GaSrBa₂ (No. 123), K-on-Ba substitution, 1 of 16 replaced by r²SCAN → electronic density of states near the Fermi level (within about 0.4 eV) 0.957 states/eV per atom
beta-AlNi, Pt-on-Al substitution, 1 of 16 replaced by AM05 → electronic density of states near the Fermi level (within about 0.4 eV) 0.444 states/eV per atom
MoSi2-type AlCr₂, Zn-on-Cr substitution, 1 of 18 replaced by GGA-PBEsol → electronic density of states near the Fermi level (within about 0.4 eV) 0.745 states/eV per atom
Cu₃AsS₄ (No. 215), neutral Cl at an interstitial site, 32 atoms per supercell by HSE → electronic density of states near the Fermi level (within about 0.4 eV) 0.190 states/eV per atom
LaI₂ (No. 8) by r2SCAN+rVV10 → electronic density of states near the Fermi level (within about 0.4 eV) 0.836 states/eV per atom
Cu2ZnAlSe4 (I-42m), neutral Zn-on-Se antisite, 32-atom cell by HISS → electronic density of states near the Fermi level (within about 0.4 eV) 0.303 states/eV per atom
ScPt7 (Fm-3m), Pd substituting for Pt (next to 10 Pt and 2 Sc), 1 in 28 by GGA-PBEsol → electronic density of states near the Fermi level (within about 0.4 eV) 0.939 states/eV per atom
Ge₅Si₂C (No. 35), neutral Ge interstitial, 32 atoms per supercell by LDA → electronic density of states near the Fermi level (within about 0.4 eV) 0.230 states/eV per atom
AlZn₄Au₃Sr₂ (No. 115), neutral Sr-site vacancy, 30 atoms per supercell by GGA-PBEsol (remark: doubtful: it relaxed to a cell whose proportions differ from the given one's by over 8%) → electronic density of states near the Fermi level (within about 0.4 eV) 0.416 states/eV per atom
Mg2Cu (Fddd) by r²SCAN → electronic density of states near the Fermi level (within about 0.4 eV) 0.310 states/eV per atom
PdCoCaGe₂ (No. 119), neutral Ge-on-Pd antisite, 25 atoms per supercell by GGA-PBEsol → electronic density of states near the Fermi level (within about 0.4 eV) 0.636 states/eV per atom, spin polarisation near the Fermi level -2.91 %, net magnetic moment of the simulation cell (spin only) 1.833 Bohr magnetons, largest on-site spin moment 0.587 Bohr magnetons
Sn₃Pd₁₂Mo (No. 123), neutral Sn-site vacancy (site 1 of 2), 32 atoms per supercell by r²SCAN → electronic density of states near the Fermi level (within about 0.4 eV) 0.521 states/eV per atom, spin polarisation near the Fermi level 18.50 %, net magnetic moment of the simulation cell (spin only) 2.081 Bohr magnetons, largest on-site spin moment 0.952 Bohr magnetons
Rh₆ZrSc₅ (No. 65) by r²SCAN → electronic density of states near the Fermi level (within about 0.4 eV) 0.474 states/eV per atom
Y2Ta2C3 (P-1), neutral C vacancy (next to 2 Ta), 35-atom cell by r²SCAN → electronic density of states near the Fermi level (within about 0.4 eV) 0.460 states/eV per atom
Al₄PtNi (No. 123) by r²SCAN → electronic density of states near the Fermi level (within about 0.4 eV) 0.402 states/eV per atom
Ga₅PdLa (No. 123), neutral Ga-site vacancy (3-fold site), 28 atoms per supercell by r²SCAN → electronic density of states near the Fermi level (within about 0.4 eV) 0.367 states/eV per atom
Pd9Te16N2 (R3m), far pair by TPSS → electronic density of states near the Fermi level (within about 0.4 eV) 0.543 states/eV per atom
Ni3Ga7 (Im-3m), neutral Ni interstitial, 40-atom cell by LDA → electronic density of states near the Fermi level (within about 0.4 eV) 0.286 states/eV per atom
Ba2ZrFeO6 (I4/mmm), neutral Ba vacancy, 30-atom cell by HSE → electronic density of states near the Fermi level (within about 0.4 eV) 0.081 states/eV per atom, spin polarisation near the Fermi level 98.23 %, net magnetic moment of the simulation cell (spin only) 10 Bohr magnetons, largest on-site spin moment 3.356 Bohr magnetons
Zn₂PtBa₂ (No. 12) by r²SCAN → electronic density of states near the Fermi level (within about 0.4 eV) 0.623 states/eV per atom
ordered Mo₀.₂₅W₀.₇₅Au₂ (No. 44) by GGA-PBEsol → electronic density of states near the Fermi level (within about 0.4 eV) 0.760 states/eV per atom, mixing energy relative to MoAu₂ and WAu₂ in the Cmcm structure -1.613 meV per atom
PdPt₃LaB (No. 162), neutral Pt-on-B antisite, 36 atoms per supercell by r²SCAN → electronic density of states near the Fermi level (within about 0.4 eV) 0.379 states/eV per atom
HfPd6Ag (P4/mmm), Cu substituting for Ag, 1 in 4 by HSE → electronic density of states near the Fermi level (within about 0.4 eV) 0.536 states/eV per atom
NiIrNb₆ (No. 200) by OFR2 → electronic density of states near the Fermi level (within about 0.4 eV) 0.881 states/eV per atom